Computed values

With RPA@r²SCAN, we obtain for CrSn2 [I4/mmm, #139] a ΔHf of 0.27 eV per atom.